crystal, symmetry, case, theory, electron effective mass [electron masses]
SnGe2Se2Te, No. 156, -, r²SCAN, 0.33
Au3KS2, No. 12, under biaxial strain of -1.5% in the (001) plane, GGA-PBE, 0.38